First-principles data

Calculations on Ir5Pd (space group P4/mmm) with r2SCAN yield a compression modulus of 333 GPa.
Calculations on orthorhombic CaSnBi<sub>2</sub>O<sub>8</sub> (space group Cmmm) with SevenNet-l3i5+D3(BJ) (machine-learned potential) yield a lowest zone-center optical phonon frequency (negative if imaginary) of 53.75 cm⁻¹.
Calculations on orthorhombic MgHF (space group Cmmm) with HSE06 yield a configurational energy (Pmn21 ordering taken as zero) of 4.735 meV per atom.
With r2SCAN, we obtain for MgCoNi2B (space group P4/mmm) an atomic volume of 11.0 Å³/atom.
Calculations on tetragonal LiVPt₂ (space group P4/mmm) with MACE-MPA-0 (machine-learned potential) yield a lowest zone-center optical phonon frequency (negative if imaginary) of 71.40 cm⁻¹.
With RPA@r2SCAN, we obtain for HfN (space group F-43m) a total-energy difference E − E_P63/mmc of 311.9 meV per atom.
With LAK, we obtain for rhombohedral PbNiC<sub>2</sub>O<sub>6</sub> (space group R-3m) (P = 7.5 GPa) a total magnetic moment per atom of 0.20 μ_B/atom.
With r2SCAN, we obtain for HfZr2Ti2O10 (space group R3m) (at 15 GPa) a cell length a of 3.480 Å, a c lattice constant of 41.74 Å, a density of 7.019 g cm⁻³, a nearest-neighbor distance averaged over all atoms of 2.067 Å, a minimum distance from Ti to its nearest neighbors of 1.943 Å and a distance from titanium to the furthest atom in its first coordination sphere of 2.098 Å.
Calculations on monoclinic Sb<sub>4</sub>Se<sub>2</sub>S<sub>3</sub> (space group C2/c) with r2SCAN+D3(BJ) yield a mean distance d<sub>avg</sub> of the 3 nearest atoms from the Sb site of 2.595 Å.
Calculations on monoclinic Zr<sub>2</sub>Ta<sub>2</sub>Ge<sub>3</sub> (space group C2/m) with SCAN (remark: doubtful: it includes the strain energy of another functional's geometry) yield a heat of formation of -0.46 eV/atom.
Calculations on tetragonal Ta<sub>4</sub>CrW<sub>3</sub>N<sub>4</sub> (space group I4mm) (+1.5% (001) biaxial strain) with HISS yield a density of electronic states g(E) within roughly 0.4 eV on either side of the Fermi level of 0.228 states/eV per atom, an energy difference ΔE with respect to the unstrained lattice of 12.01 meV per atom and an average in-plane stress (σ<sub>xx</sub> + σ<sub>yy</sub>)/2 (tensile > 0) of 10.76 GPa.
With vdW-DF-C09, we obtain for BaLi2Ga (space group R-3m) a density of electronic states g(E) within roughly 0.2 eV on either side of the Fermi level of 0.754 states/eV per atom, a mean Fermi velocity ⟨v<sub>F</sub>⟩ of 3.832 10⁵ m/s, a G<sub>VRH</sub> of 9.94 GPa, a Hill Young's modulus E<sub>H</sub> of 25.96 GPa, a C<sub>11</sub> of 49.39 GPa and a C<sub>12</sub> of 15.54 GPa.
With r2SCAN, we obtain for monoclinic copper(II) diphosphate (space group P2<sub>1</sub>/c) an effective mass of electrons of 2.25 m_0.
Calculations on trigonal SrMnF<sub>6</sub> (space group P312) (in the unit cell of CaMnF<sub>6</sub>) with DD-RSH-CAM yield a largest local spin magnetic moment μ<sub>spin</sub> of 3.084 μB.
With r2SCAN, we obtain for tetragonal ScTiHf<sub>2</sub>Pd<sub>12</sub> (space group I4/mmm) a density of electronic states g(E) within roughly 0.4 eV on either side of the Fermi level of 0.149 states/eV per atom.
Calculations on KCoBr3 (space group P63/mmc) (spins ferromagnetic) with r2SCAN yield a cell length a of 7.327 Å, a c lattice constant of 6.215 Å, a density of 3.882 g cm⁻³ and a nearest-neighbor distance averaged over all atoms of 2.803 Å.
Calculations on orthorhombic scandium oxide chloride (space group Pmmn) with r2SCAN+D3(BJ) yield a harmonic mean of the directional hole effective masses of 0.921 m_0, a G<sub>VRH</sub> of 27.93 GPa, a Hill Young's modulus E<sub>H</sub> of 68.31 GPa and a Poisson's ratio (Voigt–Reuss–Hill average) of 0.223.
Calculations on PrPd₂In (space group Fm3̄m, #225) (on the lattice of PrAg2In) with OFR2 yield a density of electronic states g(E) within roughly 0.2 eV on either side of the Fermi level of 2.170 states/eV per atom, a mean Fermi velocity ⟨v<sub>F</sub>⟩ of 1.750 10⁵ m/s, a DOS spin polarization near E<sub>F</sub> of 72.81 % and a largest local spin magnetic moment μ<sub>spin</sub> of 1.937 μB.
Calculations on HgZn3S4 (space group P3m1) (+2% biaxial strain in the (0001) plane, other dimensions held) with GW (G0W0 from r2SCAN) yield a calculated energy gap of 1.86 eV.
Calculations on tetragonal PtNiAl<sub>2</sub> (space group P4/mmm) with PBEsol yield an atomic volume of 13.0 Å³/atom.
With PBEsol+D3(BJ), we obtain for triclinic C<sub>4</sub>H<sub>12</sub>F<sub>4</sub>O<sub>2</sub>Se<sub>2</sub>Sn<sub>2</sub> (space group P-1) (P = 1.5 GPa) a harmonic mean of the directional hole effective masses of 1.988 m_0.
Calculations on trigonal Hf<sub>3</sub>Ti<sub>2</sub>Se<sub>9</sub>Te (space group P3m1) with LDA yield a density of electronic states g(E) within roughly 0.4 eV on either side of the Fermi level of 0.288 states/eV per atom.
Calculations on monoclinic LaPtAu<sub>2</sub> (space group C2/c) with SevenNet-0 (machine-learned potential) yield an atomic volume of 22.0 Å³/atom.
With MACE-MPA-0 (machine-learned potential), we obtain for hexagonal CrCo<sub>7</sub> (space group P-6m2) a heat of formation of 0.04 eV/atom.